ordered SiTe$_{0.5}$S$_{1.5}$ in #5, neutral S$_\text{Te}$, 36-site supercell by PBE0 → calculated widest gap in the density of states around E$_{F}$ 4.007 eV, calculated ε(lowest unoccupied) − ε(highest occupied) 4.007 eV